At the PBEsol on HSE06 geometries level, Mg on C's site next to O on C's site in C (Fd-3m) (charge -1, spin 1/2, about Cs symmetry, nucleus: C with 4 C at 1.50 to 1.56 Å, 1.5 Å from the atom with the most spin) shows an A_iso(¹³C) of -13.4 MHz, an axial component b of the carbon-13 hyperfine tensor (A∥ = a + 2b) of -0.94 MHz and an integrated spin magnetization in the atom's Voronoi volume of 0.000 electrons.